formula & symmetry & functional & electronic permittivity by r2SCAN & experiment \\
\hline
rock-salt BaO & Fm-3m & r²SCAN & 3.88 & electronic permittivity = 3.9 (square of refractive index) \\
LuCuSe₂ & Pnma, no. 62 & r²SCAN & 8.07 & - \\